Computed values

1. TaPd<sub>2</sub> intermetallic, (001)-oriented slab, ≈12 Å thick, Pd → Ni substitution at the outermost Pd sites: LDA density of states N(E) averaged over approximately E<sub>F</sub> ± 0.2 eV 0.788 states/eV per atom
2. scandium vanadium carbide (Sc<sub>2</sub>VC<sub>2</sub>) (space group C2/c, #15): HSE06 density of states N(E) averaged over approximately E<sub>F</sub> ± 0.2 eV 0.320 states/eV per atom
3. BaAg<sub>2</sub>Al<sub>2</sub> intermetallic (space group P4/nmm, #129): SOGGA density of states N(E) averaged over approximately E<sub>F</sub> ± 0.2 eV 0.675 states/eV per atom
4. Hf<sub>2</sub>CSb(11-20) surface (space group R-3m, #166), t<sub>film</sub> = 6.8 Å: r2SCAN density of states N(E) averaged over approximately E<sub>F</sub> ± 0.2 eV 0.454 states/eV per atom
5. strontium zinc aluminum silicide (SrZn<sub>2</sub>AlSi) (space group I4mm, #107), (100) slab, t<sub>film</sub> = 10.6 Å: r2SCAN density of states N(E) averaged over approximately E<sub>F</sub> ± 0.2 eV 0.278 states/eV per atom
6. scandium cobalt carbide (ScCoC<sub>2</sub>), (100)-oriented slab, ≈12 Å thick, Co → Ir substitution at the outermost Co sites: HISS density of states N(E) averaged over approximately E<sub>F</sub> ± 0.2 eV 0.176 states/eV per atom
7. strontium aluminum germanide (Sr<sub>3</sub>Al<sub>2</sub>Ge<sub>2</sub>) (space group Immm, #71), (010) slab, t<sub>film</sub> = 9.6 Å: HSE06 density of states N(E) averaged over approximately E<sub>F</sub> ± 0.2 eV 0.389 states/eV per atom
8. Hf<sub>2</sub>IrPd intermetallic (space group C2/m, #12), (001) slab, t<sub>film</sub> = 6.6 Å: PBEsol density of states N(E) averaged over approximately E<sub>F</sub> ± 0.2 eV 1.011 states/eV per atom
9. indium selenide (In<sub>3</sub>Se<sub>4</sub>) (space group C2/m, #12), (110) slab, t<sub>film</sub> = 3.8 Å: HSE03 (remark: doubtful: a missing or small moment may come from starting with too little spin, or none) density of states N(E) averaged over approximately E<sub>F</sub> ± 0.2 eV 0.795 states/eV per atom
10. CrRuIrGa intermetallic (space group F-43m, #216), (110) slab, t<sub>film</sub> = 8.4 Å: r2SCAN (remark: not the ground state; doubtful) density of states N(E) averaged over approximately E<sub>F</sub> ± 0.2 eV 0.487 states/eV per atom, degree of spin polarisation around E<sub>F</sub> 17.86 %, highest spin moment of any atom 2.909 μ_B
11. V<sub>2</sub>Mo<sub>5</sub> intermetallic (space group C2/m, #12), (001) slab, t<sub>film</sub> = 13.6 Å: LDA density of states N(E) averaged over approximately E<sub>F</sub> ± 0.2 eV 0.699 states/eV per atom
12. ordered NbW<sub>0.5</sub>Mo<sub>0.5</sub>C<sub>2</sub>(11-20) surface (space group P3m1, #156), t<sub>film</sub> = 4.4 Å: HSE06 density of states N(E) averaged over approximately E<sub>F</sub> ± 0.2 eV 0.302 states/eV per atom
13. yttrium nickel aluminum silicide (Y<sub>2</sub>NiAl<sub>4</sub>Si<sub>2</sub>) (space group I4/mmm, #139): PBEsol (remark: doubtful) density of states N(E) averaged over approximately E<sub>F</sub> ± 0.2 eV 0.352 states/eV per atom
14. MgSn<sub>2</sub> intermetallic (space group C2/m, #12), (110) slab, t<sub>film</sub> = 12.3 Å: r2SCAN density of states N(E) averaged over approximately E<sub>F</sub> ± 0.2 eV 0.413 states/eV per atom
15. PtNi<sub>6</sub> intermetallic (space group R-3m, #166), (11-20) slab, t<sub>film</sub> = 6.4 Å: PBEsol density of states N(E) averaged over approximately E<sub>F</sub> ± 0.2 eV 1.731 states/eV per atom, degree of spin polarisation around E<sub>F</sub> -73.95 %, highest spin moment of any atom 0.841 μ_B
16. hafnium silver germanide (HfAgGe<sub>2</sub>) (space group P4/nmm, #129): r2SCAN+rVV10 density of states N(E) averaged over approximately E<sub>F</sub> ± 0.2 eV 0.377 states/eV per atom
17. LaNiCuAl<sub>2</sub> intermetallic (space group P4/nmm, #129): rMS-RPBEl density of states N(E) averaged over approximately E<sub>F</sub> ± 0.2 eV 0.849 states/eV per atom
18. NbPtPd4 (space group Cmmm), (100) surface, 5.9 Å film: rev-vdW-DF2 density of states N(E) averaged over approximately E<sub>F</sub> ± 0.2 eV 0.842 states/eV per atom
19. LaZn<sub>2</sub>In intermetallic (space group Pmma, #51), (001) slab, t<sub>film</sub> = 23.0 Å: r2SCAN density of states N(E) averaged over approximately E<sub>F</sub> ± 0.2 eV 0.416 states/eV per atom
20. AgCu3 (space group R-3m), (11-20) surface, 6.6 Å film: r2SCAN (remark: doubtful) density of states N(E) averaged over approximately E<sub>F</sub> ± 0.2 eV 0.251 states/eV per atom
21. In<sub>2</sub>Al intermetallic (space group C2/c, #15), (001) slab, t<sub>film</sub> = 11.1 Å: r2SCAN (remark: doubtful) density of states N(E) averaged over approximately E<sub>F</sub> ± 0.2 eV 0.461 states/eV per atom
22. AuCu<sub>2</sub>Zn intermetallic (space group Pmmm, #47), (110) slab, t<sub>film</sub> = 13.1 Å: r2SCAN density of states N(E) averaged over approximately E<sub>F</sub> ± 0.2 eV 0.280 states/eV per atom
23. V<sub>3</sub>Zn<sub>3</sub>Al intermetallic (space group P6<sub>3</sub>/m, #176), (0001) slab, t<sub>film</sub> = 4.3 Å: r2SCAN density of states N(E) averaged over approximately E<sub>F</sub> ± 0.2 eV 0.917 states/eV per atom
24. zirconium oxide (Zr<sub>3</sub>O) (space group R-3c, #167), (10-10) slab, t<sub>film</sub> = 6.5 Å: PBEsol density of states N(E) averaged over approximately E<sub>F</sub> ± 0.2 eV 0.777 states/eV per atom